Computed values

When H interstitial (H_i) near the interface, nitrided SiO₂ on 4H-SiC polar faces (1.0 Å into the amorphous SiO2 from interface 2, the C face, (000-1), of 4H-SiC against nitrided SiO2, bonded to 1 O at charge +1, bonded to 1 O at charge -1) is calculated with DFT-HSE06 (remark: one site in one model; the H stays a proton, with its electrons on the stack's own atoms; this method missed its lab check), the vertical (0 → -1) level relative to the valence band maximum of 4H-SiC is 2.77 eV, the Franck-Condon relaxation energy in charge state -1 after the vertical transition from 0 is 1.38 eV, the vertical (-1 → 0) level relative to the valence band maximum of 4H-SiC is 0.65 eV, the Franck-Condon relaxation energy in charge state 0 after the vertical transition from -1 is 0.74 eV and the mass-weighted distortion ΔQ (0/-1) is 3.0 amu^½ Å.